First-principles data

- cryolite-type potassium hexafluoroyttrate (P21/c): revPBE (remark: the highest of several in any direction) LO phonon at Γ 426 cm⁻¹
- zircon-type LuVO4 (I41/amd): r²SCAN+rVV10 (remark: the highest of several in any direction) LO phonon at Γ 978 cm⁻¹
- monoclinic gallium(III) sulfide (Cc): revPBE+D3 (remark: the highest of several in any direction) LO phonon at Γ 423 cm⁻¹; vs experiment: Ga2S3 (γ, F-43m): zone-centre LO phonon 10.8 THz (298 K, infrared reflectivity)
- BiTeI (P3m1): BLYP (remark: it relaxed far from the starting structure; the highest of several in any direction) LO phonon at Γ 136 cm⁻¹
- antimony selenoiodide (Pnma): PBE0 (remark: the highest of several in any direction) LO phonon at Γ 235 cm⁻¹
- chalcopyrite CuInS2 (I-42d): HSE06+D3 (remark: the highest of several in any direction) LO phonon at Γ 366 cm⁻¹
- GdFeO3 (Pnma): PBE+D3 (remark: the highest of several in any direction) LO phonon at Γ 549 cm⁻¹
- cubic perovskite barium zirconate: r²SCAN (remark: the highest of several) LO phonon at Γ 691 cm⁻¹
- pyrope garnet Mg3Al2Si3O12: HSEsol (remark: the highest of several) LO phonon at Γ 1078 cm⁻¹
- pyrochlore yttrium dititanate: PBE+D3 (remark: the highest of several) LO phonon at Γ 712 cm⁻¹
- scheelite-type SrMoO4 (I41/a): HSEsol (remark: the highest of several in any direction) LO phonon at Γ 954 cm⁻¹
- ZrSnS3 (Pnma): r²SCAN (remark: the highest of several in any direction) LO phonon at Γ 334 cm⁻¹
- gurimite (barium orthovanadate): r²SCAN+D3 (remark: the highest of several in any direction) LO phonon at Γ 939 cm⁻¹
- tetragonal YLF: B3LYP (remark: the highest of several in any direction) LO phonon at Γ 567 cm⁻¹
- K3GdF6 (P21/c): r²SCAN (remark: the highest of several in any direction; with HSE06's ε∞) LO phonon at Γ 441 cm⁻¹
- zincochromite (zinc chromite): r²SCAN+U (remark: the highest of several; with HSE06's ε∞) LO phonon at Γ 716 cm⁻¹